Calculations on an oxygen-site vacancy in c-indium oxide (charge +1, spin 1/2, about C1 symmetry, nucleus: In with 5 O at 2.07 to 2.20 Å, 3.56 Å from the atom with the most spin) with PBEsol on HSE06 geometries (remark: probably depends on the cell's size; the isotropic part lacks core polarization) yield a ¹¹⁵In isotropic hyperfine constant of 394 MHz and a ¹¹⁵In dipolar hyperfine coupling T (A∥ = A_iso + 2T) of 3.72 MHz. With PBEsol on HSE06 geometries, we obtain for interstitial O in InGaZnO4 (P2/m) (Ga and Zn ordered in rows, charge -1, spin 1/2, about Cs symmetry, nucleus: In with 7 O at 2.17 to 2.36 Å, 3.94 Å from the atom with the most spin) (remark: this charge is never the stable one; the state is in doubt; the isotropic part lacks core polarization) a ¹¹⁵In isotropic hyperfine constant of -57.1 MHz and a ¹¹⁵In dipolar hyperfine coupling T (A∥ = A_iso + 2T) of 2.61 MHz.